Simulation summary

At the transition-state theory on rev-vdW-DF2//r2SCAN+rVV10 level, the reaction F* + Hf(NMe2)4 → NMe2* + HfF(NMe2)3 (Hf(NMe2)4 = tetrakis(dimethylamido)hafnium) on amorphous HfO2 with 6.7 F per nm² (1.19 nm² cell, gas at 10 Pa) (remark: this method missed its lab check on sticking probabilities; crowded by its periodic images; one patch of a glass that a learned potential made; the product can fall back, so it assumes a further step that takes 1 s; the slab has a lower form) shows a base-10 logarithm of the per-site net rate in s⁻¹ at 150 °C, assuming no competing reactions of -0.6, a base-10 logarithm of the per-site net rate in s⁻¹ at 250 °C, assuming no competing reactions of 3.6, a base-10 logarithm of the per-site net rate in s⁻¹ at 350 °C, assuming no competing reactions of 4.0 and a base-10 logarithm of the per-site net rate in s⁻¹ at 450 °C, assuming no competing reactions of 3.8.